We ran rSCAN on cubic NbAl (space group P2₁3) (using the NbSn cell parameters) and found that its density of states within about 0.2 eV of the Fermi energy is 0.953 states/eV per atom.
We ran optB88-vdW on tetragonal Ba₂SrCa (space group P4mm) and found that its density of states within about 0.2 eV of the Fermi energy is 1.143 states/eV per atom, its avg. Fermi velocity v_F is 2.129 10⁵ m/s, its single-crystal elastic constant C11 is 11.45 GPa, its single-crystal elastic constant C12 is 12.78 GPa, its single-crystal elastic constant C13 is 7.92 GPa and its single-crystal elastic constant C33 is 13.15 GPa.
We ran optB86b-vdW on orthorhombic V₂Mo (space group Fmmm) and found that its density of states within about 0.2 eV of the Fermi energy is 1.133 states/eV per atom and its avg. Fermi velocity v_F is 4.407 10⁵ m/s.
We ran HSE06 on tetragonal Ba₂N (dibarium nitride) (space group P4/nmm) (using the Ba₂O cell parameters) and found that its density of states within about 0.2 eV of the Fermi energy is 0.417 states/eV per atom.
We ran WC on V5Mo (space group P-3m1) (+2.4% biaxial strain in the (0001) plane) and found that its density of states within about 0.2 eV of the Fermi energy is 1.383 states/eV per atom.
We ran SCAN on cubic SrPbFeBiO₆ (space group F4̄3m) (remark: not the ground state) and found that its density of states within about 0.2 eV of the Fermi energy is 0.107 states/eV per atom, its spin polarisation near the Fermi level is 44.84 % and its maximum local spin moment is 2.872 μB.
When tetragonal SrPdP (space group I4₁md) is calculated with HSE06, the density of states within about 0.2 eV of the Fermi energy is 0.349 states/eV per atom.
We ran PBEsol+SOC on trigonal Cu₃AlNi₂ (space group P3m1) and found that its density of states within about 0.2 eV of the Fermi energy is 0.697 states/eV per atom, its maximum local spin moment is 0.261 μB and its highest atom-resolved orbital moment m_L in absolute value is 0.034 μB.
We ran LDA on cubic TiMnCoSn (space group F4̄3m) and found that its density of states within about 0.2 eV of the Fermi energy is 0.306 states/eV per atom and its avg. Fermi velocity v_F is 1.602 10⁵ m/s.
We ran LDA on D022 MoNi3 (space group I4/mmm) and found that its density of states within about 0.2 eV of the Fermi energy is 0.760 states/eV per atom and its avg. Fermi velocity v_F is 3.085 10⁵ m/s.
We ran r2SCAN+D3(BJ)-ATM on Pt2CuIn (space group Fm-3m) and found that its density of states within about 0.2 eV of the Fermi energy is 0.417 states/eV per atom and its avg. Fermi velocity v_F is 7.855 10⁵ m/s.
When Ti5In (space group P-62m) (+1% biaxial strain in the (0001) plane, other dimensions held) is calculated with PBEsol, the density of states within about 0.2 eV of the Fermi energy is 0.942 states/eV per atom, the strain energy is 2.941 meV per atom and the average of the two in-plane principal stresses (tension taken as positive) is 2.633 GPa.
We ran r2SCAN on trigonal BaLaAu₂As₂ (space group P3̄m1) (using the BaLaNi₂As₂ cell parameters) and found that its density of states within about 0.2 eV of the Fermi energy is 0.317 states/eV per atom, its free-carrier plasma energy averaged over all directions is 2.700 eV, its bare in-plane plasma frequency ω_p,ab is 3.227 eV, its ρ × λ (directional average) is 32.51 10⁻¹⁶ Ω m² and its bulk resistivity × MFP, basal plane is 22.95 10⁻¹⁶ Ω m².
When ZrTi3Ge2 (space group I4mm) is calculated with WC, the density of states within about 0.2 eV of the Fermi energy is 0.992 states/eV per atom.
When cubic NbTi₂ (space group Fd3̄m) is calculated with optB88-vdW, the density of states within about 0.2 eV of the Fermi energy is 1.873 states/eV per atom, the spin polarisation near the Fermi level is 5.89 % and the maximum local spin moment is 0.658 μB.
When hexagonal AuAl (space group P6̄m2) is calculated with PBEsol, the density of states within about 0.2 eV of the Fermi energy is 0.292 states/eV per atom and the avg. Fermi velocity v_F is 11.33 10⁵ m/s.
We ran HSE06 on hexagonal Ni₂P (dinickel phosphide) (space group P6̄2m) and found that its density of states within about 0.2 eV of the Fermi energy is 0.379 states/eV per atom.
When TaRhNi4 (space group F-43m) (-1.5% biaxial strain in the (001) plane) is calculated with LDA, the density of states within about 0.2 eV of the Fermi energy is 1.125 states/eV per atom.
We ran PBEsol on tetragonal MnNb₂Rh₃ (space group P4/mmm) (remark: not the ground state) and found that its density of states within about 0.2 eV of the Fermi energy is 0.931 states/eV per atom, its spin polarisation near the Fermi level is 20.77 %, its isotropic shear modulus μ (Hill approximation) is 84.25 GPa, its E_Hill is 224.1 GPa, its single-crystal elastic constant C11 is 344.2 GPa and its single-crystal elastic constant C12 is 102.7 GPa.
When Ni2AuZn3 (space group P4/mmm) (on the lattice of Ni2AuCu3) is calculated with WC (remark: doubtful), the density of states within about 0.2 eV of the Fermi energy is 0.419 states/eV per atom.
When C54 titanium disilicide is calculated with PBEsol, the density of states within about 0.2 eV of the Fermi energy is 0.366 states/eV per atom, the free-carrier plasma energy averaged over all directions is 5.127 eV and the ρ × λ (directional average) is 12.21 10⁻¹⁶ Ω m². In the lab, it shows a plasma energy of 4.2 eV (optical).
We ran rVV10 on orthorhombic NbPd₂ (space group Immm) (-3% (100) biaxial strain) and found that its density of states within about 0.2 eV of the Fermi energy is 0.654 states/eV per atom, its avg. Fermi velocity v_F is 4.588 10⁵ m/s, its strain energy is 27.72 meV per atom and its average of the two in-plane principal stresses (tension taken as positive) is -8.743 GPa.
We ran v2-sregTM on D022 TaPd₃ (space group I4/mmm) and found that its density of states within about 0.2 eV of the Fermi energy is 0.359 states/eV per atom and its avg. Fermi velocity v_F is 5.307 10⁵ m/s.
When hexagonal CoB (cobalt monoboride) (space group P6₃/mmc) (using the IrB cell parameters) is calculated with PBEsol (remark: doubtful), the density of states within about 0.2 eV of the Fermi energy is 0.337 states/eV per atom, the avg. Fermi velocity v_F is 3.366 10⁵ m/s and the maximum local spin moment is 0.000 μB.